1. Br-Ge(111) surface with each top Ge atom singly terminated, etch step (*Ge)3GeBr + HF(g) → (*Ge)2GeBrF + *GeH (HF breaking the Ge-Ge back bond), simulation cell of 1.25 nm²: transition-state theory on HSE06-D3(BJ)//r2SCAN+rVV10 (remark: r2SCAN+rVV10 missed its lab check on barriers; a higher saddle may lie on the way; other bonds change too) log10 of the elementary-step rate per free surface site in s⁻¹ from the gas at p = 1 Torr and T = 25 °C -42.9, log10 of the elementary-step rate per free surface site in s⁻¹ from the gas at p = 1 Torr and T = 250 °C -23.1, log10 of the elementary-step rate per free surface site in s⁻¹ from the gas at p = 1 Torr and T = 600 °C -12.4, log10 of the forward rate constant (s⁻¹) at 25 °C, starting from the adsorbed reactant -37.0, log10 of the forward rate constant (s⁻¹) at 250 °C, starting from the adsorbed reactant -16.2
2. a-Si₃N₄ (NH₂ areal density = 4.3 nm⁻², NH areal density = 4.3 nm⁻²), etch step (*N)2(*NH)SiF + HF(g) → (*N)(*NH)SiF2 + *NH (HF breaking the Si-N back bond (to *N), with a neighbouring group of the surface as the proton's relay), reacting Si: initial d(Si-F) = 1.61 Å, d(Si-N) = 1.70, 1.78, 1.82 Å, 1.82 Å bond broken, 1.16 nm² supercell: r2SCAN+rVV10 (remark: one patch of a glass that a learned potential made; one site of one small amorphous model; the surface is metastable, as it has a lower form) pre-reaction highest occupied energy level of the slab with respect to vacuum -4.74 eV, pre-reaction lowest unoccupied energy level of the slab with respect to vacuum -0.89 eV
3. thermal ALD of CuAl2 on Al/Cu-terminated θ-CuAl2(101) from Cu(dmap)2, then Al(CH3)2Cl, then H2, doses: 10 Pa for 2 s then 100 Pa for 10 s then 100 Pa for 10 s, with 5 s purges, dmap: 1-dimethylamino-2-propoxide: a mean-field microkinetic model on RPBE//rev-vdW-DF2 (worse than guessing on published processes) (remark: this model missed its lab check; the precursor already loosens a ligand as it lands; the model has no sink for the precursor's carbon, so any that stays limits growth; saturation is unsure, as dense layers rebuild the surface; no growth of CuAl2, with solid C favoured; that may be false, as this functional puts deposition too far uphill) net Al GPC at 100 °C 0.00 atoms/nm², net Cu GPC at 100 °C 0.11 atoms/nm²
4. Ir [Fm-3m], (110) surface, 16.3 Å slab, with a stepped cut in a cell of 2.72 × 7.69 Å, for the Ir atom 1.23 Å below the outermost atom: r2SCAN (remark: r2SCAN probably overstates the clean faces' magnetism) q_Bader 0.00 e, nearest-neighbour Ir-Ir distance 2.633 Å
5. α-cristobalite SiO₂(101) with a single-silanol density of 4.9 nm⁻², band of the O-H stretch of hydrogen-bonded OH bonded to Si (one mode per cell) at the reacting site before the step O-Ru(C5H5)* + H2O + H2O → O-Ru(OH)* + CpH + H2O (earlier: RuCp2 binds at O-H and loses Cp as CpH), in-plane cell area of 1.6 nm²: PBEsol (remark: not checked against measurements; rough, from few k-points) IR band intensity per simulation cell (sum over both field directions parallel to the surface) 1500 km/mol
6. gas-phase ligand exchange Ru(CH3)Cp(CO)2 + AlCl3 → Ru(CH3)Cl(CO)2 + AlCpCl2: PBE0-D3(BJ)//ωB97X-D3(BJ) (remark: not checked against measurements; a lower saddle may exist) 298 K enthalpy of the transition structure for elementary step 1 of 2 on the singlet PES relative to infinitely separated reactants 46.1 kJ/mol
7. monoclinic ZrO2 [P21/c], C on O's site next to Ti on Zr's site, charge -1, spin 1/2, on the O site with 4 Zr at a mean 2.21 Å, about C1 symmetry, nucleus: Ti with 6 O at 1.91 to 2.42 Å and 1 C at 1.99 Å, part of the defect, 1.99 Å from the atom with the most spin: HSE06 (remark: transition-metal guests' couplings missed their lab check; this charge is never the stable one; the orbital term is left out, and may be large) A_dip(⁴⁷Ti) (A∥ = A_iso + 2A_dip) -0.56 MHz
8. CoSi (cobalt monosilicide) [P2₁3], C atoms randomly occupying interstitial sites, defect-to-lattice-site ratio 12.0:100, initial spin moments aligned parallel: LDA on PBEsol geometries (remark: the interstitials may not be on their most stable site; the lattice partly rebuilt itself on relaxing; a cell changed shape, which a film might not allow; not fully relaxed) N(E_F) 0.42 states/(eV atom)
9. an O vacancy with added H near the interface of orthorhombic Hf0.5Zr0.5O2(100) on amorphous SiO2, 5.7 Å into the amorphous SiO2 from interface 1: HSE06 (remark: one site in one model; includes a wider rearrangement of the stack; the passivant doesn't stay bonded at the defect; not checked against measurements) binding energy (positive if bound) relative to a free H atom (Fermi level at the VBM of orthorhombic Hf0.5Zr0.5O2) 4.12 eV
10. oxidative attack of aqueous H₂O₂, accompanied by the H₃O⁺ ion, on the Ga–P bond of the Ga(OH)₂(H₂O)-PH₂ cluster representing GaP, +3 explicit H2O, [preassociated etchant] = 1 M, stepwise oxidation: LC-ωPBE-D3(BJ)/SMD//B3LYP-D4 (remark: this method missed its lab check; the change with temperature is unreliable; the metal has fewer neighbors than in many solids, so may react far more easily than its film; the metal may hold too few waters; ωB97M-V's barriers on metals are below measured ones) log10 of the Eyring rate constant per bond (s⁻¹) at 80 °C and 1 M preassociated etchant -4.4
11. CH₃CH(CH₃)NCCH₃* → CH₃CH(CH₃)NCCH₂* + H* step on the (001) face of Al/Cu-terminated η2-CuAl, indexed with b < c < a: harmonic transition-state theory on rev-vdW-DF2 (remark: this method missed its lab check on barriers) lg(k_fwd/s⁻¹) at 200 °C 2.5, lg(k_fwd/s⁻¹) at 300 °C 4.2, lg(k_fwd/s⁻¹) at 400 °C 5.4, base-10 logarithm of the per-site reverse rate constant in s⁻¹ at 300 °C and unit coverages 5.1
12. C [Fd-3m], Al on C's site next to a vacancy of C, charge -2, spin 1/2, about C2h symmetry, nucleus: C with 4 C at 1.54 to 1.55 Å, 2.47 Å from the atom with the most spin, mean of 4 alike: DD-PBE0 on HSE06 geometries ¹³C isotropic hyperfine parameter a_iso 7.90 MHz, b(¹³C) (where A∥ = a + 2b) 1.52 MHz, Voronoi atomic spin population ρ 0.011 electrons
13. hydroxylated monoclinic HfO2(-111), with 2.3 terminal OH, 2.3 bridging OH and 2.3 H2O per nm², reaction O-H* + Ti(OiPr)4 → O-Ti(OiPr)3* + iPrOH (first ligand exchange), 1.31 nm² cell: r2SCAN+rVV10 (remark: this method missed its lab check on barriers; a higher saddle may lie on the way) transition-state energy relative to the adsorbed state 0.72 eV, transition state energy with respect to the isolated reactants -1.65 eV, reverse barrier from the adsorbed products 0.24 eV
14. 16.4 Br atoms nm⁻² on initially bare CoSi₂(111) ending in a Si-Co-Si trilayer, reaction HBr(g) → Br(surface) + 1/2 H2(g), surface area of 1.10 nm² per cell: r2SCAN+rVV10 (remark: not checked against measurements; a rebuilt layer, which a real surface needn't reach; r2SCAN+rVV10's magnetism here may be an artefact) ΔE_r averaged over coverage from 0 to this value -0.71 eV
15. NbAl3 [I4/mmm], Ir migration by the vacancy mechanism, on Al's site, paired with a vacancy of Al: PBEsol on r2SCAN geometries (remark: not checked against measurements; activation energies built on it missed their lab check) in-plane migration barrier, (001) plane 1.78 eV, upper bound on the migration barrier for three-dimensional diffusion 1.95 eV, E_saddle,max (solute hops) − E_min (solute–vacancy pair) 1.78 eV
16. reaction CO* → C* + O* on Ru/Si-terminated CsCl-type RuSi(110) precovered with 14.4 Si per nm², in-plane cell area 0.97 nm²: rev-vdW-DF2 (remark: not checked against measurements; an adsorbed state may be short-lived; the surface itself rearranges) reaction energy relative to isolated adsorbed species, without coadsorbate interactions -2.07 eV
17. B-Nb2O5 [C2/c], interstitial Cr, in the growth that favours it most, with chemical potentials relative to the elements of -1.45 eV for Cr: r2SCAN with HSE06 band edges (remark: a lower state may be missing; an unsure finite-size correction; not checked against measurements) formation energy in the +6 charge state with the Fermi level at the valence band maximum -13.68 eV, formation energy in the +5 charge state with the Fermi level at the valence band maximum -12.74 eV, formation energy in the +4 charge state with the Fermi level at the valence band maximum -11.33 eV
18. conversion of one adsorbed N₂H₄ to 2 adsorbed NH₂ species on the molybdenum (321) surface precovered by CH₂CHCH₂ at an areal density of 2.7 per nm², in-plane cell area 1.11 nm²: harmonic transition-state theory on r2SCAN+rVV10//rev-vdW-DF2 (remark: the same calculation in rev-vdW-DF2 missed its lab check on clean surfaces' barriers; any barrier to entering the layer is left out) log₁₀ of the reaction probability per gas-surface collision at 300 °C, without blocking by the layer 0.0
19. zinc-blende GeSi, Tc substitutional on Si (TcSi), ordered alloy, lowest-energy configuration for each charge state: HSE06 (remark: not checked against measurements) change in defect formation energy at -1.5% volumetric strain under hydrostatic deformation, charge state +1, Fermi level at the VBM 37 meV, change in defect formation energy at +1.5% volumetric strain under hydrostatic deformation, charge state +1, Fermi level at the VBM -36 meV, formation enthalpy change of the defect in charge state +1 with uniaxial loading along [110] to +1% strain, preferred orientation, Fermi energy at the valence-band edge 23 meV
20. elementary step Al(CH₃)₃* → Al(CH₃)₂* + CH₃* on CoAl(110) (Al/Co termination) precovered with 3.3 PF₃ per nm², in-plane cell area 0.91 nm²: optB88-vdW//rev-vdW-DF2 (remark: the same calculation in rev-vdW-DF2 missed its lab check on clean surfaces' barriers; no saddle, as the path falls straight to the products; DFT didn't follow the whole path) barrier along the proposed path, relative to the gas-phase reactant -0.72 eV
21. non-crystalline Ga-Zn oxide of metal composition Ga:Zn = 1:1, O atom (bonded to 3 Ga; 2.49 Å from the defect) at an O vacancy with one H 2.4 Å away (charge -1; as H on metal; the missing O was bonded to 1 Ga and 2 Zn; the metals nearest to the vacant site are Ga at 1.4 Å, Zn at 1.6 Å, Zn at 1.7 Å, Ga at 3.3 Å and Ga at 3.4 Å): LAK on r2SCAN geometries (remark: such values missed their lab check; a learned potential made the glass; metals trap two of the electrons) ¹⁷O quadrupole coupling C_Q (eQV_zz/h) 5.20 MHz
22. rock salt-type AlN:Mg,W (37.5% Mg, 12.5% W, relative to all cations), fully relaxed, single Al₂₄Mg₁₈W₆N₄₈ SQS: HSE06 on r2SCAN+rVV10 geometries (remark: not checked against measurements) E_VBM − E_VBM(wurtzite), aligned at the anions -0.35 eV, LUMO level relative to the wurtzite phase's LUMO, aligned at the anions 0.55 eV
23. non-crystalline Ga-Zn oxide of metal composition Ga:Zn = 1:2, O atom (bonded to 1 Ga and 3 Zn; 2.83 Å from the defect) at an O vacancy with one H 3.9 Å away (charge -1; as H on metal; the missing O was bonded to 1 Ga and 3 Zn; the metals nearest to the vacant site are Zn at 1.5 Å, Zn at 1.6 Å, Zn at 1.8 Å, Zn at 2.0 Å and Zn at 3.3 Å): HSE06 on r2SCAN geometries (remark: such values missed their lab check; a learned potential made the glass; metals trap two of the electrons, and in HSE06 such forms are almost never as stable as charge +1) ¹⁷O quadrupole coupling C_Q (eQV_zz/h) -1.78 MHz
24. alpha-Al2O3 [R-3c], La on Al's site next to Zr on Al's site, charge +1, atom: Zr with 6 O at 2.01 to 2.09 Å, part of the defect: PBEsol ΔSCF on r2SCAN geometries (remark: such values missed their lab check, which had only other elements) Zr 3d XPS chemical shift vs. Zr on the Al site (q = +1) -0.33 eV
25. Ga vacancy near the SiO₂ interface on both polar faces of Al₀.₂₅Ga₀.₇₅N, Al₀.₂₅Ga₀.₇₅N side of interface 1 (metal face (0001), against SiO₂), 5.8 Å deep, coordinated by 4 N: HSE06 (remark: one site in one model; the defect moves or rebonds away from this site; not converged with the cell's size; an unsure charge correction; this method missed its lab check; includes rebonding) optical (vertical) defect level for charge +3 → +2, referenced to the valence band edge of Al₀.₂₅Ga₀.₇₅N 2.26 eV, E(q = +2, geometry of q = +3) − E(q = +2, relaxed geometry) 1.40 eV, optical (vertical) defect level for charge +2 → +3, referenced to the valence band edge of Al₀.₂₅Ga₀.₇₅N -0.06 eV, E(q = +3, geometry of q = +2) − E(q = +3, relaxed geometry) 0.91 eV, mass-weighted structural difference between the equilibrium geometries in charge states +3 and +2 12.8 amu^½ Å
26. gaseous TaCl4(NiPr2), name: tetrachloro(diisopropylamido)tantalum: ωB97X-D3(BJ) smallest tantalum–chlorine internuclear separation (central atom to ligand) 2.287 Å, longest Ta(center)–Cl(ligand) distance 2.355 Å, d(Ta–N) 1.893 Å, θ_min(Cl–Ta–Cl) 87 °, θ_max(Cl–Ta–Cl) 170 °, narrowest Cl–Ta–N angle 95 °
27. gaseous Mg(NMe2)(OH), name: (dimethylamido)(hydroxo)magnesium: binary-encounter-Bethe (BEB) theory on G0W0 levels//ωB97X-D3(BJ) (remark: not checked against measurements) ⟨σ_ion v⟩ for Maxwellian electrons at kT_e = 2 eV 6.4e-16 m³/s, ⟨σ_ion v⟩ for Maxwellian electrons at kT_e = 3 eV 4e-15 m³/s, ⟨σ_ion v⟩ for Maxwellian electrons at kT_e = 5 eV 2.2e-14 m³/s, ⟨σ_ion v⟩ for Maxwellian electrons at kT_e = 10 eV 1e-13 m³/s
28. 5-layer stack of InSe in AbbA BccB AbbA CaaC AbbA stacking, stacking sequence read from the bottom up, capital letters denote anions: rev-vdW-DF2 (remark: not checked against measurements) valence band edge E_v relative to the vacuum above the top surface -5.587 eV, energy of the conduction band bottom with the top-side vacuum level set to zero -5.067 eV
29. amorphous oxide with a metal composition of In:Ga:Zn = 3:2:1, In atom (bonded to 5 O; to 6 O without the defect; 3.71 Å from the defect) at an O vacancy holding one H (charge -1; as H on metal; the missing O was bonded to 2 In and 1 Ga; nearest metals In at 1.9 Å, In at 2.1 Å, Ga at 2.4 Å, Ga at 3.3 Å and Ga at 3.4 Å): r2SCAN (remark: not checked against measurements; a learned potential made the glass; it may ionize in a larger cell; metals trap two of the electrons, and in HSE06 such forms are almost never as stable as charge +1; without the cell's charged background, about 0.2 eV higher per unit of positive charge; with the core hole its sign may differ) initial-state contribution to the In 1s binding energy shift from the average over In atoms in the defect-free film -0.17 eV, In 1s binding energy shift in the initial-state approximation, relative to the same atom without the defect -0.22 eV
30. Al(CH₂CHCH₂)Cl adsorbate on Ni₂Al₃(10-11), Al-terminated: RPBE//rev-vdW-DF2 (remark: the same calculation in rev-vdW-DF2 missed its lab check) E_f (vs. Al(s), CH₄(g), HCl(g), H₂(g)) 1.32 eV
31. amorphous In-Zn oxide (In:Zn = 1:3), In atom (bonded to 5 O; 3.27 Å from the defect) at an O vacancy (charge 0; the missing O was bonded to 1 In and 3 Zn; nearest metals In at 1.7 Å, Zn at 1.8 Å, Zn at 2.1 Å, Zn at 2.5 Å and In at 3.3 Å): HSE06 on r2SCAN geometries (remark: such values missed their lab check, which had only other elements; a learned potential made the glass; it may ionize in a larger cell) QCC C_Q for In-115 311 MHz
32. amorphous In-Ga-Zn oxide (In:Ga:Zn = 1:2:1), O atom (neighbours Ga at 1.75 Å (which has 3 O), Zn at 1.98 Å (4 O), In at 2.25 Å (6 O); 3.41 Å from the defect) at an O vacancy (charge +2; the missing O was bonded to 2 In and 1 Ga; nearest metals Ga at 2.4 Å, In at 2.4 Å, In at 2.4 Å, Zn at 3.0 Å and In at 3.6 Å): r2SCAN with a full core hole (remark: such values missed their lab check; a learned potential made the glass) O K-edge XAS onset shift vs. the same atom in the defect-free structure -1.73 eV, ΔE_centroid (O K-edge XAS, relative to the same atom without the defect) 0.05 eV